Computed values

- Pb3Mg2Se5 [R-3m, rhombohedral]: r2SCAN+rVV10 bulk modulus 59 GPa
- ordered Sn0.125Ge0.75Si0.125 [I-4, tetragonal]: r2SCAN+rVV10 bulk modulus 72 GPa
- BaCa2H6 [P-62m]: r2SCAN bulk modulus 41 GPa
- Ca4Cu3Ga [Amm2]: r2SCAN bulk modulus 39 GPa
- Bi20Se3 [P-3m1, trigonal]: r2SCAN+D4 bulk modulus 33 GPa
- Fe2O(NO3)4 [Fdd2]: r2SCAN+U+rVV10 bulk modulus 19 GPa
- Pt4Ag6F [P2/m, monoclinic]: PBEsol bulk modulus 137 GPa
- NdMo2Fe10 [Immm, orthorhombic]: r2SCAN bulk modulus 148 GPa
- CuGeSbTe [P3m1, trigonal]: r2SCAN+rVV10 bulk modulus 59 GPa
- As6S5 [P1]: r2SCAN+rVV10 bulk modulus 12 GPa
- Ba2PtSe [R-3m, rhombohedral]: r2SCAN bulk modulus 39 GPa
- KCuPtS3 [Cmcm, orthorhombic]: r2SCAN bulk modulus 41 GPa
- ordered PdSb0.5AsP0.5 [P2/c, monoclinic]: r2SCAN bulk modulus 82 GPa
- Ba2Si5N8 [Pmn2_1, orthorhombic]: r2SCAN bulk modulus 174 GPa
- CoTe [P6_3/mmc, hexagonal]: r2SCAN bulk modulus 81 GPa
- CoGa2 [Fddd, orthorhombic]: r2SCAN bulk modulus 137 GPa